Simulation summary

Al (Fm-3m), cleavage on the (211) plane, cut between atomic planes 0.81 Å apart by r2SCAN+rVV10 on r2SCAN geometries (remark: not checked against measurements) -> ideal work of separation to form two surfaces relaxed with (1×1) periodicity 2.52 J m⁻², sum of the unrelaxed surface energies of the two cleavage faces (γ_1 + γ_2) 2.56 J m⁻², ideal cleavage strength (rigid separation, estimated at the opening where the r2SCAN stress peaks) 14.6 GPa
cubic Cu (Fm-3m, #225), cleavage along a (111) plane doped with Se at Cu sites, 4.52 Se per nm² or 1 per 4 primitive cells of the plane, neutral cell, cut between atomic planes 2.06 Å apart by PBEsol on rescaled r2SCAN geometries (remark: not checked against measurements) -> relaxed W_sep (total for the two surfaces) 2.07 J m⁻²
hexagonal Co (P63/mmc, #194), cleavage along a (0001) plane doped with Sb at Co sites, 4.78 Sb per nm² or 1 per 4 primitive cells of the plane, neutral cell, cut between atomic planes 1.98 Å apart by r2SCAN+rVV10 on rescaled PBEsol geometries (remark: not checked against measurements) -> relaxed W_sep (total for the two surfaces) 3.13 J m⁻²
Ru (P63/mmc), cleavage through a sheet of interstitial H in the (0001) plane, 3.95 H per nm² or 1 per 4 primitive cells of the plane, neutral cell, cut between atomic planes 2.13 Å apart by RPBE on rescaled r2SCAN geometries (remark: not checked against measurements) -> relaxed W_sep (total for the two surfaces) 4.30 J m⁻²
cubic Si (Fd-3m, #227), cleavage fracture on (311) planes, with a stepped cut in a cell of 7.69 × 13.33 Å at 73° by PBEsol on rescaled r2SCAN geometries (remark: not checked against measurements; may be of another magnetic state) -> relaxed W_sep (two-surface total, lowest-energy r2SCAN geometry found) 2.73 J m⁻²